| formula | space group | functional | result |
|---|---|---|---|
| BaCaCoF6 | P-31c | r²SCAN+U shifted to the HSE06 gap | refractive index for 589 nm light polarised normal to the c axis 1.46; RI at 589 nm (along c) 1.45 |
| orthorhombic K₃SnIrCl₈ | Pmn2₁ | r²SCAN+rVV10 shifted to the HSE06 gap | static refractive index n(0) 1.84; high-frequency dielectric constant ε∞ 3.38; index of refraction at 589 nm 1.89; Δn (long-wavelength limit) 0.067; Δn at 589 nm 0.093; Abbe value 23 |
| MgZr3N | C2/m | r²SCAN | N_4d(EF) of Zr in states/(eV·Zr atom) 0.78; N_2p(EF) of N in states/(eV·N atom) 0.085 |
| tetragonal MgVRh | P4/nmm | r²SCAN | σ_abs/V for a small spherical nanoparticle in water at λ = 400–700 nm 11 μm²/μm³; σ_abs/V for a small spherical nanoparticle in water at λ = 700–1350 nm 2.8 μm²/μm³ |
| tetragonal BaCa₂Au₂ | I4/mmm | r²SCAN | σ_abs/V for a small spherical nanoparticle in water at λ = 400–700 nm 60 μm²/μm³; σ_abs/V for a small spherical nanoparticle in water at λ = 700–1350 nm 5.0 μm²/μm³ |
| tetragonal Ag₂SeO₄ | I4̄2m | r²SCAN | electron density-of-states effective mass 0.38 mₑ; CB effective density of states at 300 K 6e+18 cm^-3; energy offset of the second conduction band from the first 4.51 eV; mh 1.1 mₑ; density-of-states mass md* for holes 1.3 mₑ; effective density of states in the valence band at 300 K 3.6e+19 cm^-3 |
| orthorhombic CuP₄N₇ | Pmn2₁ | r²SCAN | average partial charge on copper by Bader partitioning 0.68 e; average partial charge on phosphorus by Bader partitioning 3.62 e; average partial charge on nitrogen by Bader partitioning -2.16 e |
| tetragonal SrGaAl₃ | I4mm | r²SCAN | distance between the nearest gallium and aluminum atoms 2.57 Å; distance between the nearest strontium and gallium atoms 3.36 Å |
| agricolaite (K₄UO₂(CO₃)₃) | - | HSE | calculated band gap 4.26 eV |
| Ru2I5Cl | Amm2 | r²SCAN+rVV10 | absorptance averaged over the solar spectrum in the opaque limit 70 %; luminous transmittance T_lum for a 10 nm thin film 47 %; bandwidth of hyperbolic dispersion 0.00 eV; mean ε2 over 800–2500 nm (interband only, no Drude term) 2.5 |
| tetragonal BaPuTi₂O₆ | P4/mmm | r²SCAN+U | optical reflectivity R at 450 nm 14 %; optical reflectivity R at 550 nm 13 %; optical reflectivity R at 633 nm 11 %; optical reflectivity R at 650 nm 10 % |
| orthorhombic SrAu₂F₈ | Pnnm | r²SCAN | distance between the nearest gold and fluorine atoms 1.93 Å; distance between the nearest strontium and fluorine atoms 2.44 Å |
| tetragonal Fe₂CoInN | P4/mmm | r²SCAN + spin-orbit coupling | magnetic anisotropy energy density -0.94 MJ/m³; MCA energy -0.11 meV per magnetic atom; spin contribution to the magnetization 1.09 T |
| Tb2Ni3B6 | Cmmm | r²SCAN | real part of the relative permittivity at 633 nm -5.1; imaginary part of the dielectric function at 633 nm 18 |
| monoclinic Gd₂GeO₅ | P2₁/c | r²SCAN shifted to the HSE06 gap | direct-transition absorption onset at α = 1 × 10⁴ cm⁻¹ 5.70 eV; calculated onset energy in excess of the band gap Eg 0.07 eV; direct-transition absorption onset at α = 10 × 10⁴ cm⁻¹ 6.15 eV; absorption coefficient at 589 nm from direct transitions 0.00 per μm; theoretical maximum power conversion efficiency of a 0.5 μm thick solar cell from direct absorption 0.0 % |
| YPd2Sn2 | P4/nmm | r²SCAN | E_form -0.73 eV per atom |
| cubic RbAg₃HfSe₄ | P4̄3m | r²SCAN+rVV10 | average partial charge on rubidium by Bader partitioning 0.82 e; average partial charge on silver by Bader partitioning 0.27 e; average partial charge on hafnium by Bader partitioning 1.93 e; average partial charge on selenium by Bader partitioning -0.89 e |
| rhombohedral YMg₂CuAu₄ | R3̄m | r²SCAN | distance between the nearest copper and gold atoms 2.63 Å; distance between the nearest magnesium and gold atoms 2.74 Å; distance between the nearest yttrium and gold atoms 3.04 Å |
| BaNd2CoS5 | I4/mcm | r²SCAN | distance between the nearest cobalt and sulfur atoms 2.25 Å; distance between the nearest neodymium and sulfur atoms 2.80 Å; distance between the nearest barium and sulfur atoms 3.39 Å |
| cubic KPF₆ | Fm3̄m | r²SCAN | Eg (r2SCAN, no SOC) 8.27 eV |
| tetragonal Ba₃O₂ | I4₁md | r²SCAN+rVV10 | E_form -2.18 eV per atom |
| tetragonal CaLaPd₅Sb₂ | P4/mmm | r²SCAN | free-carrier plasma frequency 3.63 eV; rms band velocity at the Fermi level 6.82 ×10⁵ m/s; ρ0λ product 26.7 ×10⁻¹⁶ Ω m²; lowest Drude plasma frequency 3.49 eV; ħω_p (max) 3.88 eV; resistivity × MFP along the best axis 24.6 ×10⁻¹⁶ Ω m² |
| monoclinic Cs₂Y₂ZrS₆ | C2/m | r²SCAN+rVV10 | hole effective mass along the b axis 0.60 mₑ; effective mass of holes in the a direction 0.61 mₑ; mh* (⊥ ab plane) 34 mₑ |
| AgCdScBr6 | P-31c | r²SCAN+rVV10 | occupied Br 4p band centre relative to the VBM -2.07 eV |